c-diindium trioxide, Mg–vacancy complex (MgIn–VIn), charge -1, spin 1/2, on the In site with 6 O at a mean 2.18 Å and the In site with 6 O at a mean 2.19 Å, about C1 symmetry, nucleus: In with 6 O at 2.14 to 2.42 Å, 3.28 Å from the atom with the most spin by hybrid DFT (HSE06) (remark: the isotropic part lacks core polarization) => principal ¹¹⁵In hyperfine coupling constant of smallest magnitude -29.3 MHz, intermediate-magnitude principal value of the ¹¹⁵In hyperfine tensor -31.0 MHz, largest-magnitude principal component of the indium-115 hyperfine interaction -31.5 MHz